At the r2SCAN level, GeO2 in #119 (remark: signs depend on the cell's orientation) shows a piezo coefficient d15 of -9.7 pC/N and a piezo coefficient d31 of -2.6 pC/N.
At the r2SCAN level, Li2WO4-IV in #15 (at 300 K) shows a κ_lat of 4.2 W/mK, a monoisotopic lattice thermal conductivity of 4.3 W/mK, a phonon thermal conductivity κ_ph in grains of size 100 nm of 3.3 W/mK, a thermal diffusivity of the lattice of 1.4 mm²/s, a constant-volume heat capacity of 2.96 MJ/(m³ K) and an anharmonic phonon linewidth as a percentage of phonon frequency (weighted by heat capacity) of 3.7.
At the r2SCAN level, Ca4Al2Si2O11 in #5 shows an average self-force constant of Ca of 127 N/m, an average self-force constant of Al of 317 N/m, an average self-force constant of Si of 751 N/m and an average self-force constant of O of 274 N/m.
At the r²SCAN+rVV10 level, MgSb2Se4 in C2/m (at 300 K) shows a median v_g of heat-carrying phonons along the κ_max direction of 1.5 km s⁻¹ and a median phonon lifetime (heat-carrying modes, κ_max direction) of 7.9 ps.